DFT results

compound, case, method, remark, "radius of the largest void, to the nearest nucleus (at 18% strain) [Å]", largest lateral slip between neighbouring atoms (at 18% strain) [Å]
(101)[010] symmetric tilt grain boundary in C11b WSi2, "pulled along its normal at 0 K with the lateral lattice held, 24-site bicrystal 3.2 Å across at its narrowest with boundaries 12 Å apart, 450 eV cutoff, strain counted from the clean bicrystal's length", r2SCAN, not fully relaxed, 2.4, 0.4